Calculated properties

Within WC, ZrTaNbGa₉ (space group Cm) (remark: doubtful: it includes the strain energy of another functional's geometry) is found to have a ΔE_mix vs. C2/m ZrTa₂Ga₉ and C2/m ZrNb₂Ga₉ of -0.449 meV per atom.